Computed values

| Compound | Symmetry | Case | Theory | Remark | Surface energy σ [J/m²] |
|---|---|---|---|---|---|
| V3Ru | Fm-3m | (110) surface, 10.4 Å film | DFT-r2SCAN | - | 3.03 |
| PtNi2 | C2/m | (100) surface, 3.9 Å film | N12 | doubtful: it includes the strain energy of another functional's geometry | 2.31 |